According to rev-vdW-DF2, LiYO2 in P4/nmm (remark: without LO-TO splitting) has a top zone-centre optical mode of 722 cm⁻¹.
According to HSE12, Ca5MgTe5S in Cm (+1.5% biaxial strain in (100), no Poisson relaxation) has a calculated Eg of 2.71 eV.
According to DFT-PBEsol, K2CdSiTe4 in Fmm2 has an electron effective mass of 0.42 m₀.
At the DFT-r2SCAN level, V2AgO6 in P-1 (2 GPa) shows a highest spin moment of any atom of 0.102 μB.
According to PET-OMat-S (machine-learned potential), LuAuPd4 in F-43m has an E_form of -0.58 eV/atom.
At the N12 level, Nb3Ir4Ge4 in Immm (remark: doubtful: it includes the strain energy of another functional's geometry) shows an E_form of -0.48 eV/atom.
At the SCAN+rVV10 level, In7GaSe4S4 in P3m1 (2 GPa) shows an electron effective mass of 0.16 m₀.
At the MACE-MPA-0 (machine-learned potential) level, BaSrAl4Te4Se4 in C222 shows a cell volume per atom of 32.8 Å3/atom.